Calculated properties

compound	space group	case	method	remark	result
tetragonal HfRh4In2Si	P4/mmm	+2% equibiaxial strain in (001)	DFT-r2SCAN	doubtful	energy relative to the unstrained cell 6.767 meV/atom
rhombohedral Hf3ZrS8	R-3m	uniaxially strained by +3.6% along [1-100], zero transverse strain	rev-vdW-DF2	doubtful: two programs disagree under rev-vdW-DF2	energy relative to the unstrained cell 11.67 meV/atom
monoclinic CoRu5Sn6	C2/m	+2.4% equibiaxial strain in (001)	DFT-HSE06	doubtful: the reference from which the result counts may be unsound	energy relative to the unstrained cell -10.86 meV/atom
tetragonal Pt5LiAg2	I4/mmm	+1.5% equibiaxial strain in (001)	PET-MAD-S 1.6 (machine-learned potential)	-	energy relative to the unstrained cell 3.672 meV/atom; mean in-plane stress, positive in tension 2.373 GPa
rhombohedral Cd2Ga2O5	R3m	shear strain of +5.4% between the [0001] and [11-20] directions	DFT-r2SCAN	-	energy relative to the unstrained cell 2.305 meV/atom; shear stress 1.061 GPa
rhombohedral Sn5S2SeTe2	R-3m	-0.8% equibiaxial strain in (0001)	DFT-r2SCAN	-	energy relative to the unstrained cell 0.915 meV/atom; mean in-plane stress, positive in tension -0.635 GPa
CuHg2AlSe4	Cm	+2% uniaxial strain along [001], other dimensions held	WC	-	energy relative to the unstrained cell 1.921 meV/atom; uniaxial stress, positive in tension 1.225 GPa
tetragonal Co2ZrSi2	I4/mmm	+1.5% equibiaxial strain in (100)	MACE-MPA-0 (machine-learned potential)	-	energy relative to the unstrained cell 6.811 meV/atom; mean in-plane stress, positive in tension 5.153 GPa
orthorhombic Zr8Zn4InGa3	Immm	-4.5% equibiaxial strain in (010)	PET-OMAD-S (machine-learned potential)	-	energy relative to the unstrained cell 27.97 meV/atom; mean in-plane stress, positive in tension -5.907 GPa
rhombohedral CdZn3SnO6	R3m	shear strain of +4.5% between the [1-100] and [0001] directions	WC	-	energy relative to the unstrained cell 2.545 meV/atom; shear stress 1.481 GPa
TiMoMn4	F-43m	-1.6% biaxial strain in the (001) plane	DFT-PBEsol	-	energy relative to the unstrained cell 5.701 meV/atom; mean in-plane stress, positive in tension -4.640 GPa
trigonal LaIrSbO6	P312	-1.5% equibiaxial strain in (0001)	MACE-MPA-0 (machine-learned potential)	-	energy relative to the unstrained cell 3.786 meV/atom; mean in-plane stress, positive in tension -2.869 GPa
rhombohedral In3Al2N2As3	R3m	-1.2% equibiaxial strain in (0001)	SevenNet-0 (machine-learned potential)	-	energy relative to the unstrained cell 2.222 meV/atom; mean in-plane stress, positive in tension -1.382 GPa
hexagonal Mn3Sn	P63/mmc	shear strain of +3.6% between the [0001] and [1-100] directions	PET-OMat-S (machine-learned potential)	-	energy relative to the unstrained cell 4.160 meV/atom; shear stress 2.829 GPa
orthorhombic Hf4ZrSnN8	Amm2	uniaxially strained by +2.4% along [010], zero transverse strain	DFT-r2SCAN	doubtful	energy relative to the unstrained cell 11.68 meV/atom
orthorhombic ditantalum pentoxide	Pmmn	uniaxial [100] strain of +0.5%	DFT-PBEsol	-	energy relative to the unstrained cell 0.202 meV/atom; uniaxial stress, positive in tension 1.308 GPa
trigonal PdPt2NiGe2	P3m1	uniaxial [1-100] strain of +1.5%	MACE-MPA-0 (machine-learned potential)	-	energy relative to the unstrained cell 1.018 meV/atom; uniaxial stress, positive in tension 1.404 GPa
tetragonal hafnium titanate	P-421m	-1.6% equibiaxial strain in (001)	MS2	-	energy relative to the unstrained cell 7.684 meV/atom; mean in-plane stress, positive in tension -6.679 GPa
orthorhombic perovskite strontium molybdenum trioxide	Imma	uniaxial [001] strain of +1.5%	DFT-r2SCAN	-	energy relative to the unstrained cell 1.682 meV/atom; uniaxial stress, positive in tension 2.993 GPa
monoclinic CH7N7O4	Pc	-1% equibiaxial strain in (001)	rVV10	-	energy relative to the unstrained cell 0.098 meV/atom; mean in-plane stress, positive in tension -0.141 GPa
Ta2Nb2MoP5	P-6m2	-1.5% uniaxial strain along [11-20]	PET-OMat-S (machine-learned potential)	-	energy relative to the unstrained cell 2.269 meV/atom; uniaxial stress, positive in tension -3.248 GPa
orthorhombic Hf2Sc4CuAu	Pmmm	shear strain of +3% between the [010] and [001] directions	PET-OMat-S (machine-learned potential)	-	energy relative to the unstrained cell 3.179 meV/atom; shear stress 1.629 GPa
chalcopyrite CuGaSe2	I-42d	+3.6% shear strain between [110] and [001]	DFT-PBEsol	-	energy relative to the unstrained cell 3.596 meV/atom; shear stress 1.470 GPa
Y4SnSbS2	P2/m	-2.4% biaxial strain in the (010) plane, other dimensions held	MACE-MPA-0 (machine-learned potential)	-	energy relative to the unstrained cell 14.43 meV/atom; mean in-plane stress, positive in tension -3.981 GPa